First-principles data

- Cs$_{3}$SiSe$_{3}$ (C2/m), (110) facet: r²SCAN surface energy 0.23 J m⁻²